Calculated properties

Crystal	Case	Functional	Remark	Result
amorphous SiO₂ with 4.1 OH/nm²	tris(tert-butoxy)(hydroxy)silane adsorbed on a full inhibitor layer of (dimethylamino)trimethylsilane (bound by SiMe3(NMe2) + H* → SiC3H9* + C2H7N; 2.8 per nm²), 1.45 nm² cell, gas at 10 Pa	transition-state theory on rev-vdW-DF2//r²SCAN+rVV10	not checked against measurements; one patch of a glass that a learned potential made; the slab has a lower form; with estimated vibrations	base-10 logarithm of the equilibrium fractional coverage of the intact adsorbate at 250 °C, without reactions -10.1
amorphous HfO2 with 6.7 OH per nm²	reaction O-H* + ZrCl4 → O-ZrCl3* + HCl at a full inhibitor layer of butanethiol (bound by BuSH + OH* → C4H9S* + H2O; 3.3 per nm²), less one molecule per cell,, 1.19 nm² cell	HSE06-D3(BJ)//r²SCAN+rVV10	not checked against measurements; one patch of a glass that a learned potential made	E(adsorbed products) − E(separated reactants) -0.88 eV
clean (100) surface of TiN	reaction [C4H7O]* + MoO2Cl2 → Cl* + [C4H7O]MoO2Cl* at a full inhibitor layer of butanal (bound by butanal → C4H7O* + ½ H2; 5.6 per nm²), 1.78 nm² cell, gas at 10 Pa	transition-state theory on r²SCAN+rVV10	not checked against measurements; from a constrained structure, not a true saddle; the top may be a constrained point on the way into the layer; with estimated vibrations	log10 of the prefactor of the reaction from the adsorbed state in s⁻¹ at 400 °C 10.9; log10 of the first-order rate constant for reaction of the adsorbed species, in s⁻¹, at 400 °C 3.4; log10 of the backward rate constant (s⁻¹) at 400 °C -2.7; log10 of the probability of reaction per gas-surface collision at 400 °C -9.7
Ru(0001), with a quarter layer of O in hcp hollows (2×2)	reaction [C4H9S]* + MoO2Cl2 → Cl* + [C4H9S]MoO2Cl at a full inhibitor layer of butanethiol (bound by BuSH → C4H9S* + ½ H2; 5.7 per nm²), less one molecule per cell,, 1.76 nm² cell	r²SCAN+rVV10	not checked against measurements; the reference layer relaxed to a lower form	E(adsorbed products) − E(separated reactants) -0.67 eV; ΔE_rxn (separated reactants → separated products) 1.11 eV
W(110) (clean surface)	reaction Hf(NMe2)4 → C8H23HfN4* + H* (by C-H scission; Hf(NMe2)4 = tetrakis(dimethylamido)hafnium) at a full inhibitor layer of FC6H4NH2 (bound by FC6H4NH2 → C6H5NF* + ½ H2; 2.7 per nm²), 1.48 nm² cell	optB88-vdW//r²SCAN+rVV10	not checked against measurements; other bonds change too	apparent barrier (transition state vs. separated reactants) -1.46 eV; TS energy on the inhibited surface relative to that on the uninhibited surface, each at its best site 1.47 eV
Cu(111) (clean surface)	reaction Ru(tmm)(CO)3 → Ru(tmm)(CO)2* + CO* (Ru(tmm)(CO)3 = tricarbonyl(trimethylenemethane)ruthenium) at a full inhibitor layer of hexanethiol (bound by HexSH → C6H13S* + ½ H2; 6.1 per nm²), 1.48 nm² cell, gas at 10 Pa	transition-state theory on rev-vdW-DF2//r²SCAN+rVV10	not checked against measurements; a surface atom is drawn up, over an unknown barrier; from a constrained structure, not a true saddle; the final products' energy is unknown; with estimated vibrations	log10 of the net turnover frequency in s⁻¹ at 150 °C, neglecting competing reactions -103.9; log10 of the net turnover frequency in s⁻¹ at 250 °C, neglecting competing reactions -84.3; log10 of the net turnover frequency in s⁻¹ at 350 °C, neglecting competing reactions -70.9